{"compound": "IrLaCa4", "space_group": "I4/m, no. 87", "method": "r2SCAN meta-GGA", "V/N [Å³/atom]": 38}